Ga_Hf near the a-HfO$_2$/a-InGaZn$_4$O$_7$ interface, 1.2 Å into the amorphous HfO2 from interface 2, at a site bonded to 6 O | HSE (remark: one site in one model; a metastable level; not converged with the cell's size; this method missed its lab check) | transition level above valence band of amorphous InGaZn4O7 (0/-1) 1.01 eV | transition level below conduction band of amorphous InGaZn4O7 (0/-1) 1.46 eV | transition level above valence band of amorphous HfO2 (0/-1) 1.00 eV | transition level below conduction band of amorphous HfO2 (0/-1) 4.56 eV